DFT results

According to PBEsol+DMFT, a neutral vanadium-on-sulfur antisite defect (site 6 of 6) in VMo$_{3}$S$_{6}$Se$_{2}$ in P3m1, No. 156 (36-atom cell) has a largest lasting magnetic moment of any d shell in the paramagnetic regime of 3.236 μB and a maximum instantaneous local moment of a d shell of 3.375 μB.
According to DFT (r2SCAN), a niobium-for-hafnium substitution (site 3 of 3) in TiHf$_{3}$O$_{8}$ in Pm, No. 6 (1 in 12) has a total spin magnetic moment of the cell of 1 μB and a largest single-site spin moment (m$_{max}$) of 0.486 μB.
At the DFT (PBEsol) level, Al$_{5}$Co$_{4}$Rh in P4/mmm, No. 123 shows a single-crystal elastic constant C33 of 326.4 GPa, a single-crystal elastic constant C44 of 143.5 GPa, a Hill-averaged Poisson ratio of 0.254, a v$_{L}$ (polycrystal) of 7.227 km/s, a transverse acoustic velocity v$_{T}$ in polycrystalline form of 4.153 km/s and an elastic Debye temperature θ$_{D}$ of 605.8 K.
According to optB88-vdW, a lead-for-tantalum substitution in TaLaBa$_{2}$O$_{6}$ in C2/m, No. 12 (1 in 4) has a total spin magnetic moment of the cell of 1 μB and a largest single-site spin moment (m$_{max}$) of 0.121 μB.
According to HSEsol, the (110) surface of Nb6CP2 in C2/m (12.7 Å film) has a DOS within ~0.2 eV of E$_{F}$ of 0.435 states/eV per atom.
According to hybrid DFT (HSE06), the (010) face of CdPt$_{2}$Ca$_{2}$ in Immm, No. 71 (8.7 Å film) has a calculated E$_{gap}$ of 0.00 eV.
According to DFT (r2SCAN), H substituting for F in a sheet of UO2F2 (1 in 14) has a valence band maximum below the vacuum level of 9.24 eV.
According to DFT (LDA), O substituting for Cl (site 1 of 2) in Cs4AuHCl2 in P2/m (1 in 8) has a total spin magnetic moment of the cell of 1 μB and a largest single-site spin moment (m$_{max}$) of 0.685 μB.
At the hybrid DFT (HSE06) level, Al$_{3}$Ga$_{5}$As$_{8}$ in P-4m2, No. 115 shows a calculated maximum gap around the Fermi energy of 1.860 eV and a calculated HOMO-LUMO gap of 1.860 eV.
According to PET-MAD-S 1.6 (machine-learned potential), Ag$_{5}$Zr$_{3}$ in P4/mmm, No. 123 (remark: doubtful: it relaxed to a cell whose proportions differ from the given one's by over 8%) has a softest optical mode frequency at q = 0 (negative if unstable) of 62.55 1/cm.
At the DFT (PBEsol) level, Cu$_{11}$Sc$_{13}$B$_{2}$O$_{26}$ in P1, No. 1 (close pair) (remark: doubtful: the cells may differ in a second way, such as a distortion that only some of them made, so their differences needn't come from the stated change) shows a pair interaction energy E$_{int}$ (negative values indicate attraction) of -3.833 eV.
At the DFT (r2SCAN) level, a neutral aluminum-on-phosphorus antisite defect (next to 4 Al) in Al$_{5}$GaP$_{2}$As$_{4}$ in P3m1, No. 156 (48-atom cell) (remark: doubtful) shows a total spin magnetic moment of the cell of 0.222 μB and a largest single-site spin moment (m$_{max}$) of 0.038 μB.